Compound  Case  Functional  Remark  ²⁹Si isotropic hyperfine coupling constant [MHz]  ²⁹Si anisotropic hyperfine parameter b (with A∥ = a + 2b) [MHz]
silicon-I  substitutional nickel atom, charge -2, spin 1, about C3v symmetry, nucleus: Si with 1 Ni at 2.26 Å and 3 Si at 2.35 to 2.37 Å, 2.26 Å from the atom with the most spin, mean of 3 alike  PBEsol on HSE06 geometries  the isotropic part lacks core polarization  -56.6  -8.01